Calculated properties

Q: What does MACE-MPA-0 (machine-learned potential) give for barium gallium tantalum oxide (Ba₂GaTaO₆) (#123)?
A: The Hill-averaged shear modulus GH is 85.42 GPa, the isotropic Young's modulus in the Voigt–Reuss–Hill (VRH) scheme is 213.1 GPa, the C11 is 274.7 GPa, the C12 is 92.59 GPa, the C13 is 93.38 GPa and the C33 is 181.7 GPa.